First-principles data

According to PBE+D3(BJ), a freestanding sheet of trigonal germanium diselenide (GeSe₂) (P-3m1, trigonal) (2L) has a mean nearest-neighbour distance of 2.571 Å, a geometric thickness (center to center of the outermost atoms) of 8.971 Å and a mean interlayer spacing ⟨d⟩ of 5.932 Å. According to rev-vdW-DF2, the (110) surface of chalcopyrite CuGaSe2 (I-42d) (6.0 Å film) has an ionization potential (IP) of 5.38 eV. According to DFT-PBE, trigonal BaSr₂Sn₃O₉ (P-3m1, trigonal) has a ρ of 6.406 g cm⁻³, a mean nearest-neighbour distance of 2.221 Å, a unit-cell edge length a of 5.836 Å, a c-axis length of 7.142 Å, an average distance d_avg from Ba to the 12 nearest atoms of 2.938 Å and an average distance d_avg from Sr to the 12 nearest atoms of 2.907 Å. At the r2SCAN+D3(BJ) level, a substitutional vanadium impurity at the Ti site (site 7 of 7) in monoclinic HfTi₇Si₈ (Pm, monoclinic) (sublattice concentration 1/14) (remark: doubtful: it includes the strain energy of another functional's geometry) shows a substitution energy E_sub of 0.87 eV. At the MACE-MPA-0+D3(BJ) (machine-learned potential) level, the (10-10) surface of hexagonal Li3P (P63/mmc) (3.6 Å film) shows a surface energy per unit area of 1.37 J/m2. At the DFT-PBEsol level, the monoclinic PdPb₂Sn₂ (100) surface (P2/c, monoclinic) (18.1 Å slab) shows a DOS within ~0.2 eV of E_F of 0.447 states/eV per atom. According to DFT-PBE, a substitutional As impurity at the S site (As_{S}) in tetragonal Cs₂Na₂TeS (P4mm, tetragonal) (sublattice concentration 1/4) has a substitution energy E_sub of 2.56 eV. At the DFT-r2SCAN level, the trigonal Si₂GeSn (11-20) surface (P3m1, trigonal) (hydrogen-terminated film, 6.2 Å thick) shows an E_surf with the bulk solid and H₂ molecules as reference states of 0.197 J/m2. According to DFT-PBEsol, the orthorhombic MnCoP (010) surface (Pnma, orthorhombic) (5.1 Å slab) has a vacuum work function of 4.68 eV. According to PET-OMat-S (machine-learned potential), the rhombohedral SrCu₂Ga (11-20) surface (R-3m, rhombohedral) (6.4 Å slab) has a surface energy per unit area of 0.85 J/m2. At the DFT-PBE level, tetragonal SnGe₃ (P-4m2, tetragonal) shows a polycrystalline shear wave velocity of 2.558 km s⁻¹ and an elastic Debye temperature θ_D of 281.3 K. According to r2SCAN+D3(BJ), a substitutional As impurity at the Se site (As_{Se}) (site 1 of 5) in trigonal Hf₃SSe₅ (P3m1, trigonal) (sublattice concentration 1/20) has a unit-cell edge length a of 3.733 Å, a c-axis length of 18.32 Å, a ⟨d_NN⟩ (dopant site, 3-fold coordination) of 2.639 Å and a change in cell volume per atom of -0.870 %. At the SevenNet-0 (machine-learned potential) level, a neutral Zr-on-Ti antisite defect (Zr_{Ti}) in rhombohedral ZrTiN₂ (R-3m, rhombohedral) (pure-element reservoirs, 28-atom supercell) shows a defect formation energy of 0.17 eV. At the PBE+D3 level, a neutral As-on-Ga antisite (next to 2 As and 2 P) in In2Ga3P2As3 (Cm) (30-atom cell, from the pure elements) (remark: doubtful: it includes the strain energy of another functional's geometry) shows a defect formation energy of 1.95 eV. At the DFT-PBE level, HfTi2Ta3N6 (Pmm2) shows a DOS within ~0.4 eV of E_F of 0.419 states/eV per atom. At the DFT-PBE level, the (110) surface of LiCa2Mg (Fm-3m) (11.2 Å film) shows a surface energy per unit area of 0.50 J/m2. According to MACE-MPA-0 (machine-learned potential), cubic Nb₇W (Im-3m, cubic) has a formation energy per atom of -0.02 eV/atom. According to DFT (LDA), the (110) surface of 3C-SiC (F-43m) (13.9 Å film, hydrogen-capped) has an ionization potential (IP) of 5.24 eV. According to DFT-PBE, the (10-10) surface of Ta2N (P-3m1) (13.4 Å film) has a calculated E_gap of 0.00 eV. In the lab, bulk Ta2N (hexagonal, P63/mmc) shows a band gap of 0 eV (metallic, no gap). According to DFT-PBEsol, a substitutional Si impurity at the N site (Si_{N}) in tetragonal In₂AsN (P-4m2, tetragonal) (Si doping level: 12.5%) has a unit-cell edge length a of 3.964 Å, a c-axis length of 5.565 Å, a ⟨d_NN⟩ (dopant site, 4-fold coordination) of 2.624 Å and a change in cell volume per atom of 3.353 %. At the MACE-MPA-0 (machine-learned potential) level, As substituting for Si (next to 4 Co, 2 Ni and 2 Si) in CoNiSi2 (Pmc21) (1 in 16) shows a substitution energy E_sub of 0.63 eV. At the DFT-r2SCAN level, Mo substituting for Ta in TiTaNbC3 (P3m1) (1 in 4) shows a substitution energy E_sub of 1.65 eV. At the DFT-PBE level, Bi substituting for Sn (site 2 of 2) in Ti2Sn2S7Se (P3m1) (1 in 6) shows a calculated E_LUMO − E_HOMO of 0.000 eV. At the DFT (LDA) level, the orthorhombic TaNbW₂O₈ (010) surface (Cmmm, orthorhombic) (10.4 Å slab) shows a surface energy per unit area of 1.65 J/m2.